Calculated properties

When TlInAl₂Po₄ in P4/nbm, tetragonal is calculated with PET-MAD-S 1.6 (machine-learned potential), the highest zone-centre vibration of the computed cell is 325.3 cm⁻¹ and the energy relative to the I422 order is -0.092 meV/atom. When LaYO₃ in R3̄, rhombohedral ((112̄0) plane strained biaxially by +1.5%, remaining dimensions unchanged) is calculated with r²SCAN (remark: doubtful), the hole mass (harmonic mean over directions) is 1.574 m_e. We ran WC on Ag₅Au₂ in C2/m, monoclinic ((100) plane strained biaxially by +2%, remaining dimensions unchanged) and found that its density of states within about 0.2 eV of the Fermi level is 0.275 states/eV per atom. When CsKTl2Pb2 in P4mm is calculated with PET-MAD-S 1.6 (machine-learned potential), the elastic constant C44 is 5.70 GPa, the Poisson's ratio (Hill average) is 0.267, the longitudinal speed of sound in a polycrystal is 1.834 km/s, the transverse speed of sound in a polycrystal is 1.034 km/s and the elastic Debye temperature is 100.3 K. We ran revM06 on SiHBr3 in P63 and found that its computed band gap is 7.65 eV. When La₂Ru₃CoGa₄ in P4̄m2, tetragonal is calculated with HSE06, the density of states within about 0.2 eV of the Fermi level is 0.369 states/eV per atom. When Cu₉Ni₂Au in P4/mmm, tetragonal is calculated with r2SCAN-L, the density of states within about 0.4 eV of the Fermi level is 0.524 states/eV per atom. When MgMo₅Te₈ in F4̄3m, cubic is calculated with B1WC, the computed smallest direct gap is 0.869 eV. We ran HSEsol on Mg₂Ge₂PSb₃ in C2, monoclinic and found that its computed band gap is 1.12 eV. We ran PET-OMAD-S+D3(BJ) (machine-learned potential) on Rb₂TeBr₂Cl₂I₂ in C2/m, monoclinic (-1.5% [010] uniaxial strain) and found that its volume is 32.7 Å³ per atom. We ran MACE-MPA-0 (machine-learned potential) on Cs2NaIrO6 in Fm-3m and found that its formation energy is -1.17 eV per atom. We ran rev-vdW-DF2 on ZrV2Se4Te2 in P3m1 (no spin) and found that its lattice constant a is 3.531 Å, its lattice constant c is 18.90 Å, its density is 6.217 g/cm³ and its mean distance to the nearest neighbour is 2.605 Å. When Y2ScZn6Al6 in Fmmm (+1.2% uniaxial strain along [001]) is calculated with r2SCAN+rVV10, the density of states within about 0.4 eV of the Fermi level is 0.266 states/eV per atom, the energy relative to the unstrained cell is 1.167 meV/atom and the uniaxial stress, positive in tension is 1.580 GPa. We ran GW (G0W0 from PBEsol) on hcp Zn (remark: doubtful: the k-mesh, or the interpolation on it, may be too coarse) and found that its density of states within about 0.2 eV of the Fermi level is 0.218 states/eV per atom and its mean Fermi velocity is 13.22 10⁵ m/s. We ran rev-vdW-DF2 on As₂SSe₂ in C2/m, monoclinic (under 0.5 GPa pressure) and found that its mean electron effective mass is 0.13 electron masses. We ran PBEsol on a two-dimensional (2D) nanosheet of As₂Sb₂STe₅ and found that its mean distance to the nearest neighbour is 2.796 Å, its height between the outermost atoms is 7.115 Å, its lattice constant a is 4.039 Å, its lattice constant b is 6.997 Å and its mean distance from the As site to its 6 nearest neighbours is 2.851 Å. When orthorhombic La₂CuO₄ (-1% equibiaxial strain in (001)) is calculated with WC, the density of states within about 0.4 eV of the Fermi level is 0.171 states/eV per atom. When Sr5N2Se2 in C2/m (at 2 GPa) is calculated with PBEsol, the hole mass (harmonic mean over directions) is 1.218 m_e. We ran HSE06 on FeRh2S4 in P-1 (+1% uniaxial strain along [001]) (remark: doubtful: the result may owe much to the strain of another method's geometry) and found that its density of states within about 0.4 eV of the Fermi level is 0.103 states/eV per atom and its largest spin moment on one atom is 1.756 μB. When Ba₆SbP₅ in P31m, trigonal is calculated with PET-OMat-S (machine-learned potential), the shear modulus (Hill average) is 13.55 GPa, the Young's modulus (Hill average) is 35.66 GPa, the elastic constant C11 is 51.37 GPa, the elastic constant C12 is 28.77 GPa, the elastic constant C13 is 21.09 GPa and the elastic constant C33 is 47.88 GPa. When Zr3CuP in Cmcm is calculated with PBEsol, the density is 6.445 g/cm³, the mean distance to the nearest neighbour is 2.552 Å, the lattice constant a is 3.681 Å, the lattice constant b is 10.85 Å, the lattice constant c is 9.504 Å and the mean distance from the P site to its 6 nearest neighbours is 2.516 Å. We ran PBEsol on Rb₂BaSiSe₄ in I4̄2m, tetragonal and found that its volume is 35.5 Å³ per atom. When Ni₄Au₂Ag₃ in C2/m, monoclinic is calculated with PBEsol, the density of states within about 0.2 eV of the Fermi level is 1.171 states/eV per atom, the spin polarisation near the Fermi level is -43.78 % and the largest spin moment on one atom is 0.207 μB. We ran BEEF-vdW on SnV₄CGe₄ in I4̄m2, tetragonal (keeping the SnSi₄CGe₄ lattice) and found that its density of states within about 0.2 eV of the Fermi level is 0.953 states/eV per atom, its spin polarisation near the Fermi level is 26.70 % and its largest spin moment on one atom is 1.836 μB.